Formula & Symmetry & System & Method & Result \\
\hline
CoPd3Si4 & Pm & +2.4% biaxial strain in the (001) plane & GGA-PBEsol & D(EF) 0.272 states/eV per atom; energy difference ΔE with respect to the unstrained lattice 12.18 meV/atom; mean biaxial stress (tension positive) 5.819 GPa \\
trigonal AgInSe₂ & P3m1 & - & PBE+D3(BJ) & D(EF) 0.209 states/eV per atom \\
NbMo3N4 & P-6m2 & - & GGA-PBE & D(EF) 0.323 states/eV per atom \\
WC-type VN & P-6m2 & - & rSCAN & D(EF) 0.107 states/eV per atom; energy relative to the rock-salt phase -204.5 meV/atom \\